[r2SCAN meta-GGA] tetragonal Al7Ba2Mg (No. 115): mean interband ε2 from 800 to 2500 nm = 29
[r2SCAN meta-GGA] orthorhombic In4La2PtRh (No. 38): mean interband ε2 from 800 to 2500 nm = 29
[r2SCAN meta-GGA] HfNbNi6 (P-6m2): mean interband ε2 from 800 to 2500 nm = 31
[r2SCAN meta-GGA] GdFe4Al8 (I4/mmm): mean interband ε2 from 800 to 2500 nm = 33
[r2SCAN meta-GGA] tetragonal Cu5La4Sb8 (No. 99): mean interband ε2 from 800 to 2500 nm = 14
[r2SCAN+rVV10] monoclinic Co3RhSe8 (No. 12): mean interband ε2 from 800 to 2500 nm = 25
[r2SCAN meta-GGA] YAcCo4B4 (P4/mmm): mean interband ε2 from 800 to 2500 nm = 32
[r2SCAN meta-GGA] hexagonal Au2In3PtY3 (No. 189): mean interband ε2 from 800 to 2500 nm = 22
[r2SCAN meta-GGA] CuZn4 (I4/m): mean interband ε2 from 800 to 2500 nm = 28
[r2SCAN meta-GGA] hexagonal NiPSiZr2 (No. 194): mean interband ε2 from 800 to 2500 nm = 23
[r2SCAN meta-GGA] tetragonal FeP2RuY (No. 119): mean interband ε2 from 800 to 2500 nm = 24
[r2SCAN meta-GGA] FeB-type BHf (No. 62): mean interband ε2 from 800 to 2500 nm = 12
[r2SCAN meta-GGA] rhombohedral AlCoCu2Sc4 (No. 166): mean interband ε2 from 800 to 2500 nm = 30
[r2SCAN meta-GGA] hexagonal Ca3In3PtSn2 (No. 189): mean interband ε2 from 800 to 2500 nm = 24
[r2SCAN meta-GGA] tetragonal SmZn12 (No. 139): mean interband ε2 from 800 to 2500 nm = 41
[r2SCAN meta-GGA] La2MgIr4P3 (P-4m2): mean interband ε2 from 800 to 2500 nm = 23
[r2SCAN+rVV10] rhombohedral BiPtTi (No. 166): mean interband ε2 from 800 to 2500 nm = 16
[r2SCAN meta-GGA] Sr2Pd6GeSb (C2/m): mean interband ε2 from 800 to 2500 nm = 25
[r2SCAN meta-GGA] trigonal CHf6O (No. 163): mean interband ε2 from 800 to 2500 nm = 36
[r2SCAN meta-GGA] tetragonal Pt3Rh4V (No. 139): mean interband ε2 from 800 to 2500 nm = 107
[r2SCAN meta-GGA] BaPd4Bi2 (I4/mcm): mean interband ε2 from 800 to 2500 nm = 20
[r2SCAN meta-GGA] rhombohedral CP3Sc8Se3 (No. 166): mean interband ε2 from 800 to 2500 nm = 7.6
[r2SCAN meta-GGA] orthorhombic Al9Co3Sc2 (No. 63): mean interband ε2 from 800 to 2500 nm = 21
[r2SCAN meta-GGA] YMo2SiC (Cmcm): mean interband ε2 from 800 to 2500 nm = 37